Relaxed structures from a DFT study of an O vacancy near the interface of amorphous La2O3 on amorphous SiO2

They can include metastable forms and reference structures, such as a clean host or a free molecule. Learned potentials proposed many of the starting structures, and made any amorphous part.

A periodic cell (La72O247Si70), relaxed in HSE06:
389
Lattice="11 11 0 -11 11 0 0 0 26.0342" pbc="T T T"
La 4.917 10.536 0.011
La -6.245 10.588 0.076
Si 1.167 4.021 0.167
O 5.783 8.269 0.198
Si 1.324 14.923 0.227
O 4.526 5.948 0.255
O -5.076 8.004 0.268
O 0.896 8.205 0.338
O 0.874 19.182 0.264
La -9.686 11.832 0.449
O 7.38 10.971 0.55
La 1.295 11.853 0.463
La -2.445 2.993 0.738
O -3.637 10.98 0.745
O -1.046 11.425 0.849
O 9.94 11.458 0.806
O 2.614 3.984 0.949
La -0.955 6.602 0.854
La -2.354 14.128 0.887
O 2.738 14.455 0.938
La -0.808 17.608 0.927
O -8.134 10.203 1.048
O 3.021 10.487 1.013
O 0.042 3.284 1.068
O 0.1 14.284 1.092
La 2.494 6.804 1.286
O 6.047 14.343 1.395
La 2.677 17.993 1.372
O -4.974 14.636 1.889
O -2.265 5.051 2.113
La -3.832 8.965 2.338
O -2.194 16.062 2.291
La 7.202 9.052 2.399
O -5.716 10.274 2.441
O 5.368 10.614 2.379
O 0.566 6.064 2.537
O 0.684 17.066 2.615
O -1.507 19.365 2.627
La -4.524 5.38 2.73
O -1.478 8.488 2.735
O 1.235 11.7 2.837
O -9.719 11.873 2.84
O 4.169 16.913 2.848
O -2.361 13.086 2.9
O 8.614 13.174 2.857
La -4.755 12.447 3.039
La 3.334 3.475 3.246
O 2.652 8.011 3.282
La -7.897 10.502 3.322
La 3.173 10.455 3.321
La -0.953 11.01 3.283
La 10.072 11.046 3.276
La 3.412 14.749 3.373
O 2.542 19.199 3.418
La 6.417 12.535 3.502
La -4.178 16.273 3.582
La -0.656 3.916 3.683
La -0.532 14.977 3.74
O 6.215 7.657 3.885
O -4.508 7.476 4.001
O 5.858 14.832 4.136
La 0.25 7.587 4.244
O -3.266 10.528 4.197
O -7.014 12.631 4.223
O 7.916 10.424 4.256
O 3.79 12.646 4.279
La 0.293 18.611 4.279
O 4.436 5.179 4.558
O 1.539 14.548 4.646
O 1.555 3.644 4.65
O -0.649 1.784 4.941
La -6.931 7.209 4.926
O -4.272 14.03 4.903
O 0.463 9.873 5.028
O -0.645 12.786 5.033
O 0.374 20.928 5.002
La 4.027 7.515 5.143
O -0.695 5.55 5.447
La 1.562 12.433 5.487
O -0.501 16.53 5.473
La -9.474 12.408 5.582
O 3.75 16.05 5.598
O 6.665 12.727 5.769
O -3.622 16.848 5.773
La -3.559 8.726 5.879
O 3.42 9.893 5.891
La -2.756 12.527 5.858
La 7.521 8.337 6.012
O 1.883 18.357 6.107
O 1.842 7.322 6.163
O -8.008 10.661 6.354
La 8.685 11.998 6.358
La 5.344 14.512 6.392
La -5.485 15.171 6.513
La 1.497 5.033 6.65
O -5.665 8.382 6.712
La 1.634 16.035 6.702
O 5.442 8.037 7.026
La 1.413 9.487 7.121
O -3.608 10.706 7.222
La 1.39 20.332 7.193
O 1.656 2.707 7.533
O -2.13 7.994 7.532
O 1.78 13.59 7.499
O 7.522 10.251 7.551
O -2.263 14.024 7.568
La -2.037 16.515 7.556
O -1.859 18.88 7.642
O -1.95 2.981 7.705
O -4.326 4.786 7.745
La -2.023 5.592 7.684
La 5.052 10.364 7.733
La -6.073 10.481 7.783
O 3.608 5.016 7.925
O -0.247 11.081 7.944
O 10.71 11.181 7.891
O -5.743 13.15 8.054
O 5.22 12.915 8.357
O -4.458 16.008 8.404
O 0.143 5.334 8.492
O 0.06 15.947 8.504
O 2.898 10.621 8.685
O -7.859 9.114 8.775
La -0.289 13.482 8.829
O 2.949 16.536 8.764
La -2.011 10.032 8.907
La -0.169 2.405 9.036
La 5.014 6.68 9.114
La -6.365 7.134 9.101
La 9.302 9.786 9.136
La -7.669 13.875 9.151
La 7.239 13.961 9.226
La 3.176 13.131 9.363
La -3.81 13.906 9.356
O -5.148 9.254 9.607
O 5.076 9.037 9.827
O -2.036 12.311 9.967
O -2.471 4.793 10.095
O 8.993 12.345 10.105
O -2.34 15.436 10.309
La 1.337 16.604 10.335
O 1.341 3.629 10.532
La 1.044 6.023 10.535
O 0.199 19.963 10.543
O 0.582 8.426 10.632
O -8.491 12.068 10.568
O 1.251 14.287 10.566
O 3.238 6.802 10.871
La -8.531 9.695 10.917
La 2.783 9.662 10.856
O 3.207 18.295 11.112
O 6.165 6.55 11.233
O -4.958 6.699 11.17
O 2.657 11.904 11.212
O -2.342 9.803 11.331
O 8.435 9.78 11.389
O -6.71 14.606 11.355
O 4.102 14.609 11.378
O 6.546 13.352 11.499
O -4.413 13.134 11.614
La -4.541 8.948 11.713
La 6.369 8.819 11.76
La -3.028 5.407 12.101
La -2.261 12.152 12.185
La 8.529 12.153 12.234
La -2.886 16.307 12.181
La 2.059 2.502 12.337
Si -5.566 13.982 12.347
Si 5.35 14.102 12.282
O -6.334 10.39 12.425
O 4.823 10.41 12.489
O -0.342 6.227 12.634
La -0.65 8.751 12.598
La 2.056 13.531 12.602
O -0.407 17.241 12.614
La -0.775 19.753 12.65
La 4.327 5.927 12.728
La 4.296 17.144 12.751
O 0.125 1.467 13.045
O 5.929 15.41 13.034
O 1.884 16.026 13.047
O 1.906 4.95 13.129
O 1.596 9.624 13.105
O 0.088 12.442 13.1
O -5.002 15.274 13.125
O -2.154 3.394 13.198
O -9.544 9.646 13.158
O -6.453 12.955 13.301
O 4.64 13.023 13.332
O -2.168 14.294 13.323
O -2.802 7.67 13.354
O -2.84 18.646 13.405
Si -6.349 11.356 13.689
Si 4.729 11.43 13.707
Si 0.577 5.569 13.812
Si 0.544 16.598 13.755
O 5.659 7.596 13.909
O -5.298 7.686 13.926
O -1.445 10.668 14.007
O 9.534 10.703 13.959
Si -0.374 0.788 14.438
Si 2.088 10.145 14.534
O -7.736 11.168 14.51
O 3.332 11.202 14.507
Si -0.354 11.741 14.503
Si 7.096 7.704 14.633
Si -3.844 7.757 14.608
Si -9.008 10.161 14.576
O -5.001 11.201 14.605
O 6.089 11.304 14.622
O -0.226 15.461 14.644
Si -1.561 3.493 14.686
O -0.278 4.506 14.695
O 1.014 6.79 14.849
Si -1.508 14.445 14.772
O 0.953 17.794 14.838
O -1.085 2.036 15.251
O 0.894 11.002 15.265
O -10.178 11.056 15.288
O 3.549 6.261 15.409
O -8.509 8.85 15.401
O 2.589 8.836 15.371
O -0.988 13.009 15.355
O 3.487 17.29 15.39
O -3.649 9.129 15.47
O 7.252 9.097 15.467
O -2.746 4.062 15.659
O -3.519 6.56 15.662
Si 2.275 7.299 15.717
O -3.553 17.533 15.707
Si 2.2 18.304 15.72
O -2.652 15.07 15.767
Si -4.321 10.515 15.918
Si 6.663 10.515 15.925
O 5.647 15.773 16.138
O -5.319 15.713 16.207
Si -3.753 5.127 16.336
Si -3.725 16.101 16.409
Si 4.258 5.354 16.612
O -3.22 11.502 16.591
Si 4.228 16.388 16.58
O 7.804 11.381 16.682
O 5.417 10.328 16.939
O 3.15 4.235 16.992
O -5.48 10.274 17.018
O 3.147 15.246 16.979
O 2.095 7.258 17.328
O 2.048 18.251 17.332
O 0.945 2.887 17.749
O 0.938 13.89 17.741
O 4.464 17.409 17.812
O -3.417 5.159 17.933
O 4.482 6.368 17.855
Si -2.748 12.168 17.984
Si 8.259 12.152 18.022
O -3.405 16.159 18.01
O -1.136 1.341 18.127
O -1.144 12.346 18.124
Si 2.359 3.516 18.207
O -3.461 13.599 18.241
O 7.539 13.594 18.158
Si 2.358 14.51 18.189
Si 3.328 7.388 18.387
Si 3.305 18.414 18.362
O -7.142 8.907 18.458
O 3.898 8.874 18.481
Si -5.864 9.877 18.526
Si 5.141 9.884 18.458
O -7.658 13.349 18.717
O 3.327 13.319 18.677
Si -0.28 2.561 18.764
Si -0.275 13.552 18.769
O -1.277 3.837 18.906
Si -2.895 3.943 18.864
O -1.257 14.832 18.945
Si -2.875 14.944 18.942
O 6.492 9.168 19.043
O -3.198 11.27 19.224
O -4.602 9.13 19.258
O 4.738 11.182 19.34
O 7.806 11.364 19.346
O 1.932 4.554 19.382
O -6.272 11.201 19.363
O 1.942 15.54 19.374
O 2.85 6.937 19.835
O 2.853 17.942 19.808
Si -7.307 12.306 19.895
Si 3.684 12.277 19.856
Si 7.566 9.928 19.999
Si -3.462 9.956 20.077
O 0.313 2.208 20.234
O 9.019 9.249 20.244
O 0.33 13.171 20.229
O -3.441 4.072 20.379
O -2.034 9.242 20.364
O 2.356 11.526 20.394
O -8.644 11.566 20.417
Si 2.456 5.545 20.54
O -3.375 15.073 20.474
Si 2.479 16.549 20.511
O 4.326 13.17 21.049
O 3.764 4.827 21.139
O -6.663 13.183 21.098
O 3.812 15.84 21.071
Si 1.013 1.081 21.172
O 0.298 8.279 21.246
Si 1.022 12.042 21.169
O 0.332 19.284 21.163
O -0.06 10.861 21.302
Si -0.775 20.446 21.336
O -0.047 21.877 21.261
Si -0.808 9.442 21.43
O 6.771 10.125 21.38
O -4.155 10.408 21.458
O 1.402 5.961 21.708
O 1.446 16.972 21.69
Si -6.67 14.561 21.945
Si 4.331 14.556 21.873
Si -3.606 3.826 21.959
Si -3.601 14.87 22.056
Si 1.327 18.528 22.202
O 2.858 19.108 22.191
Si 1.293 7.5 22.264
O 2.837 8.048 22.274
O 7.947 13.366 22.431
O -5.18 14.912 22.397
O 5.821 14.872 22.366
O 1.489 1.702 22.593
O 1.521 12.643 22.591
O -3.056 13.436 22.607
O -2.885 5.011 22.776
O -1.48 20.361 22.773
O -1.482 9.359 22.884
Si 6.269 10.043 22.875
Si -4.78 10.248 22.906
O -2.92 16.064 22.886
O -6.325 9.798 22.985
O 4.723 9.641 23.111
O 3.403 14.415 23.199
O -7.56 14.389 23.288
Si -7.154 8.457 23.403
Si 3.833 8.33 23.499
O 6.377 11.497 23.571
O 7.138 8.962 23.687
O -3.93 9.165 23.741
O -4.744 11.666 23.688
O 0.803 18.794 23.698
O -6.069 7.337 23.796
O 0.779 7.767 23.769
Si 7.519 12.644 23.832
Si -8.636 13.276 23.845
Si 2.379 13.273 23.822
O 4.825 7.145 23.93
Si -2.398 8.749 24.033
Si -3.533 12.73 23.998
Si -2.29 19.698 23.968
O -2.025 18.136 24.147
O -2.254 7.16 24.166
Si -2.839 5.635 24.268
Si -2.757 16.697 24.365
O 8.794 11.907 24.531
O -2.302 11.879 24.637
O -10.128 10.348 24.73
O -8.013 8.73 24.752
O 2.979 8.677 24.84
O 0.892 10.339 24.752
O -7.777 12.328 24.811
O 3.338 12.407 24.784
O 1.318 14.018 24.822
O 1.314 3.037 24.85
O -4.348 5.759 24.894
Si 1.293 8.835 24.946
O 6.91 13.693 24.854
Si 1.295 19.843 24.902
O -4.06 13.776 25.079
O -4.188 16.986 25.09
O -1.932 4.887 25.319
Si -5.524 6.853 25.272
Si 5.5 6.9 25.426
O 9.088 9.361 25.389
O -1.842 15.916 25.392
O -2.004 9.343 25.49
La 4.832 14.617 25.606
O 0.915 5.553 25.849
Si 8.81 10.904 25.856
O 4.369 16.891 25.933
Si -2.245 10.906 25.971
La -6.154 14.517 25.963
O 1.241 16.484 26.025
